m-hafnia, F_{O}-Ti_{Hf} pair, charge -1, spin 1, on the O site with 3 Hf at a mean 2.08 Å, about C1 symmetry, nucleus: Hf with 7 O at 2.06 to 2.25 Å, 4.0 Å from the atom with the most spin
functional: HSE06
N↑ − N↓ in the atom's Voronoi cell: 0.004 electrons
d-projected spin magnetization within the atom's PAW sphere: 0.004 electrons